At the HSE06-D3(BJ)//r2SCAN+rVV10 level, the reaction O-H* + PH2(tBu) → O-PH(tBu)* + H2 (PH2(tBu) = (tert-butyl)phosphine) on methylated a-SiO2 representing SiOCH, with surface densities of 2.8 nm⁻² for Si-CH3 and 1.4 nm⁻² for OH (lateral cell area: 1.45 nm²) (remark: r2SCAN+rVV10 missed its lab check on barriers; one patch of a glass that a learned potential made; the slab may have a lower form) shows a ΔE‡ (from the adsorbed state) of 2.98 eV and a transition-state energy relative to the separated reactants of 2.21 eV.
According to ωB97M-V//r2SCAN+rVV10, the reaction N-H* + Hf(OiPr)4 → N-Hf(OiPr)3* + iPrOH (Hf(OiPr)4 = tetraisopropoxohafnium) on β-Si3N4(0001) with 6.0 OH/nm² and 6.0 NH/nm² (lateral cell area: 1.50 nm²) (remark: r2SCAN+rVV10 missed its lab check on barriers; a lower path may exist; the slab has a lower form) has a ΔE‡ (from the adsorbed state) of 1.21 eV and a transition-state energy relative to the separated reactants of -0.60 eV.
At the rev-vdW-DF2//r2SCAN+rVV10 level, the reaction Si2H6 → SiH2(SiH3)* + H* (opening one of the surface's Si-Si bonds) on dimerized Si(100)-(2×1) surface saturated with one Cl atom per dimer atom (lateral cell area: 1.18 nm²) (remark: r2SCAN+rVV10 missed its lab check on barriers; a higher saddle may lie on the way; a lower, reacted state exists) shows a ΔE‡ (from the adsorbed state) of 2.03 eV.
At the ωB97M-V//r2SCAN+rVV10 level, the reaction O-H* + Si2Cl6 → O-Si(SiCl3)Cl2* + HCl (first ligand exchange; SiCl3 = trichlorosilyl) on hydroxylated α-Al2O3(0001), with 15.3 bridging OH per nm² (1.37 nm² cell) (remark: r2SCAN+rVV10 missed its lab check on barriers; a more strongly bound state lies off this path) shows a transition-state energy relative to the adsorbed state of 0.77 eV and an overall barrier height, largest energy difference between any state and a later, higher one, counting desorption of 0.77 eV.
According to RPBE//r2SCAN+rVV10, the etch step (*Ge)2(*GeH)GeH + MeOH(g) → (*Ge)2(*GeH)Ge(OCH3) + H2(g) (MeOH replacing H) on Ge(100)-(2×1), with one H on each dimer atom (1.28 nm² cell) (remark: r2SCAN+rVV10 missed its lab check on barriers) has an intrinsic activation barrier (referenced to the adsorbed reactants) of 1.70 eV, a transition-state energy relative to the separated reactants of 1.88 eV, a ΔE‡_rev (adsorbed products → TS) of 1.69 eV and an overall activation barrier including desorption (largest uphill energy difference from any state to a later one) of 1.88 eV.
At the rev-vdW-DF2//r2SCAN+rVV10 level, the reaction Ge2H6(g) → GeH3* + GeH3* (dissociative adsorption) at the two atoms of one dimer (bare Si and bare Si) on Si(001)-(2×1) with H on the surrounding sites and one C atom in the nearest non-bonded equivalent top-layer site (2.36 nm² slab cell) (remark: r2SCAN+rVV10 missed its lab check on barriers; a lower path may exist) shows a transition-state energy relative to the adsorbed state of 0.45 eV, a transition-state energy relative to the separated reactants of 0.00 eV and an overall reaction barrier, maximum energy rise from any state to a subsequent state of 0.45 eV.
According to optB88-vdW//r2SCAN+rVV10, the reaction benzaldehyde → C7H5O* + H* (by C-H scission, on the surface's metal atoms) on clean TiN(100) surface (lateral cell area: 1.16 nm²) (remark: r2SCAN+rVV10 missed its lab check on barriers) has a ΔE‡ (from the adsorbed state) of 1.83 eV and a transition-state energy relative to the separated reactants of -0.23 eV.
At the rev-vdW-DF2//r2SCAN+rVV10 level, the reaction PH2* → PH* + H* (decomposition of an adsorbed fragment; the group's H moves to a surface Si atom that is two bonds from its site, and its P atom bonds to a surface Si atom that is bonded to its site) at the two atoms of one dimer (Si-PH2 and Si-H) on otherwise clean Si(001)-2×1 with one P atom at the nearest like top-layer site not bonded to the site (2.36 nm² slab cell) (remark: r2SCAN+rVV10 missed its lab check on barriers; a bare dimer is flat rather than buckled in some state; a structure isn't fully relaxed; its electronic state is in doubt) shows an activation barrier of 0.96 eV and a reverse barrier height E_b,rev of 0.92 eV.
At the r2SCAN+rVV10 level, the reaction N-H* + AsH3 → N-AsH2* + H2 on amorphous Si2N2O with 1.7 NH2, 3.4 OH and 3.4 NH per nm² (1.18 nm² cell) (remark: this method missed its lab check on barriers; its edge-sharing tetrahedra may be unusually reactive; one patch of a glass that a learned potential made; the slab has a lower form) shows a ΔE‡ (from the adsorbed state) of 2.23 eV and a transition-state energy relative to the separated reactants of 1.91 eV.
According to r2SCAN+rVV10, the reaction BH3(g) → BH2* + H* (dissociative adsorption) at two neighbouring rebonded atoms at a step's foot (bare Ge and bare Ge) on 2×1-reconstructed Si(001) with rebonded SB steps, otherwise H-terminated (4.73 nm² slab cell) (remark: this method missed its lab check on barriers; a higher saddle may lie on the way; the saddle covers only a later part of the step) has a reaction barrier referenced to the starting point of the path of 0.02 eV, a transition-state energy relative to the separated reactants of -1.38 eV and a reverse barrier height E_b,rev of 0.51 eV.
At the HSE06-D3(BJ)//r2SCAN+rVV10 level, the reaction O-H* + InEt3 → O-InEt2* + C2H6 (first ligand exchange) on hydroxylated rutile SnO2(110), with 4.7 terminal OH and 4.7 bridging OH per nm² (1.29 nm² cell) (remark: r2SCAN+rVV10 missed its lab check on barriers; a lower path may exist; other bonds change too; sensitive to the slab's thickness) shows a transition-state energy relative to the adsorbed state of 0.24 eV, a transition-state energy relative to the separated reactants of -0.82 eV, a ΔE‡_rev (adsorbed products) of 1.67 eV and an overall barrier height, largest energy difference between any state and a later, higher one, counting desorption of 0.29 eV.
According to ωB97M-V//r2SCAN+rVV10, the ligand transfer O* + Hhfac → O-H* + hfac*, which hands hfac to a top Ti atom (originally bonded to 5 O) on bare anatase TiO2(101) surface (lateral cell area of 1.55 nm²) (remark: not checked against measurements) has a ΔE‡ relative to the adsorbed state of 0.15 eV, a transition-state energy relative to the separated reactants of -0.97 eV, a transition-state energy relative to the final state, E_TS − E_FS of 0.24 eV and an overall activation energy, taken as the largest climb from any state to a later one of 0.15 eV.